Computed values

DFT-r2SCAN predicts that CdInAsS (space group R3m) has a formation energy of -0.58 eV per atom. DFT-PBEsol predicts that Cs₂RhClBr₅ (space group I4mm) has a ρ of 4.692 g/cm³, a ⟨d_NN⟩ of 2.697 Å, a unit cell dimension a of 7.264 Å, a c lattice constant of 10.78 Å and a mean distance between the rhodium site and the 6 closest atoms of 2.443 Å. DFT-PBEsol predicts that Pb2Zn2SeSTe2 (space group Pm) (on the lattice of Pb2Sn2SeSTe2) (remark: doubtful: a control may not isolate what it is meant to, or may not be quite as described) has a calculated band gap of 0.34 eV. PET-OMAD-S (machine-learned potential) predicts that Ti₃W₅ intermetallic (space group Pmm2) has a formation energy of 0.02 eV per atom.